Calculated properties

DFT (PBE) predicts that a neutral Mo-on-W antisite in hexagonal ordered W$_{0.5}$Mo$_{0.5}$Se$_2$ in #187 (in-plane strain: +3% biaxial, plane: (0001), cell size: 24 atoms, μ$_i$ = μ$_i$(pure element)) (remark: doubtful: it includes the strain energy of another functional's geometry) has an E$_{form}$ of -0.42 eV.